Calculated properties

Calculations on Ga at the Sn position (site 1 of 2) in a sheet of Sn3Se4 (1 in 12) with DFT (r2SCAN) (remark: doubtful: the cells may differ in a second way, such as a distortion that only some of them made, so their differences needn't come from the stated change) yield a lattice parameter a of 3.965 Å, a distance between the outermost atomic planes of 11.06 Å, an average bond length at the dopant site (6 nearest neighbors) of 2.682 Å and a relative variation of the area per atom of -3.930 %.

Calculations on SnNi2Sb (P-6m2) with DFT (r2SCAN) yield a lattice parameter a of 3.939 Å and a lattice parameter c of 5.058 Å.